ThPt₂B₂C [I4/mmm]
functional: SOGGA
density of states within about 0.2 eV of the Fermi energy: 0.462 states/eV per atom

LaNiAu₂ [Cmcm], (001) slab, 3.7 Å thick layer
functional: vdW-DF-C09
remark: doubtful: it includes the strain energy of another functional's geometry
surface energy: 1.91 J/m2

AuGaTe₂ [P1], neutral vacancy on the Te sublattice (site 4 of 4), 32-atom simulation cell, with respect to the elemental phases
functional: N12
remark: doubtful: it includes the strain energy of another functional's geometry
formation enthalpy: 1.10 eV

CsBH4 [F-43m], (001) surface, 7.2 Å film
functional: r2SCAN+D3(BJ)
ionisation energy: 6.68 eV

KZnP [P63/mmc], As substituting for P, 1 in 8
functional: GW (G₀W₀@r2SCAN)
calculated largest energy gap near the Fermi level: 1.723 eV
calculated highest occupied to lowest unoccupied eigenvalue gap: 1.723 eV

YScSe₂O₆F₂ [Pm]
functional: PBEsol
heat of formation: -2.40 eV per atom

In₃Al₂As₃Sb₂ [Imm2]
functional: PBEsol
incompressibility: 55 GPa

TiTaMo₂ [Cmcm], (110) slab, 10.3 Å thick layer
functional: r2SCAN+SOC
surface energy: 2.98 J/m2

Si₅C₃ [P3m1], neutral Si-on-C antisite (site 2 of 3), simulation box of 32 atoms
functional: HSE06
density of states within about 0.4 eV of the Fermi energy: 0.106 states/eV per atom

Sc5CO5 [C2/m], neutral O vacancy (site 1 of 3), 33-atom cell
functional: r2SCAN
average nearest-neighbor outward relaxation at the defect site: 0.085 angstrom
maximum change in position of a host atom: 0.125 angstrom

Sc2InSe [P63/mmc], (11-20) surface, 3.6 Å film
functional: BEEF-vdW
density of states within about 0.2 eV of the Fermi energy: 1.094 states/eV per atom

Ga₂NP [Cm], (010) slab, 7.0 Å thick layer
functional: LDA
ionisation energy: 5.20 eV

Sb₂S₂Te [R3̄m], ultrathin sheet, 3 ML
functional: r2SCAN+D4
electron affinity χ: 4.89 eV

Li₂NiO₃ [C2/m], Co-on-Ni substitution, substitution level 1/12
functional: LDA+U
net spin magnetization integrated over the cell: 1 μ_B
largest atomic spin magnetic moment: 0.885 μ_B

SiO₂ [C2/m], H-on-O substitution (site 4 of 8), substitution level 1/24
functional: r2SCAN
net spin magnetization integrated over the cell: 1 μ_B
largest atomic spin magnetic moment: 0.097 μ_B

W3RuIr2 [P4/mmm], (101) surface, 8.0 Å film
functional: PBEsol
WF: 4.71 eV